Formula & Symmetry & Functional & Result \\
\hline
K4In2S5 & P-1 & r²SCAN+rVV10 & shortest In–S bond length 2.39 Å; shortest K–S bond length 3.00 Å \\
C10H6OS2 & P212121 & r²SCAN+rVV10 & electron effective mass along a 3.2 m₀; electron effective mass m_e* along the c direction 14 m₀; b-axis electron effective mass 27 m₀ \\
Sr2CuTiSe5 & Cmc21 & r2SCAN & average QTAIM atomic volume of Sr 18.8 Å3; average QTAIM atomic volume of Cu 13.9 Å3; average QTAIM atomic volume of Ti 10.2 Å3; average QTAIM atomic volume of Se 31.5 Å3 \\
TiTaRhAu & P4mm & r2SCAN & resistivity × MFP, worst axis 42.6 ×10⁻¹⁶ Ω m² \\
Ta2NbCr & P4/mmm & r2SCAN & CIE L* 78; a* (CIELAB colour) 1; b* (CIELAB color) 0.00; chroma in the CIE L*a*b* colour space 2 \\
Ho3WB7 & Cmcm & r2SCAN & electric field gradient V_zz at W 23.2 ×10²¹ V/m²; W quadrupolar asymmetry parameter η_Q 0.14 \\
Sc2TiMnSi2 & P-4m2 & r2SCAN & avg. Bader charge (Sc) 1.50 e; avg. Bader charge (Ti) 1.13 e; avg. Bader charge (Mn) -0.18 e; avg. Bader charge (Si) -1.98 e \\
Y2ZrCu4Si4 & Immm & r2SCAN & mean imaginary part of the interband dielectric function from 800 to 2500 nm 25 \\
TiRh2Cd & P4/mmm & r2SCAN & electric field gradient V_zz at Cd 0.04 ×10²¹ V/m² \\
Cs2KPbF8 & P2/m & r2SCAN & atomic volume 21.4 Å^3/atom \\
CrV2Cl6 & P-1 & r²SCAN+U+rVV10 shifted to the HSE06 gap & index of refraction at 37° to the b-axis for a wavelength of 589 nm 1.81; RI at 589 nm (vibration direction 11° from a) 1.90; refractive index at 589 nm at 43° to the c axis 1.91 \\
C6H13Cl2NO5 & P21 & r²SCAN+rVV10 & energy above the hull (EAH) 214 meV/atom; cohesive energy E_c 4.20 eV atom⁻¹; crystal density 1.68 g cm⁻³ \\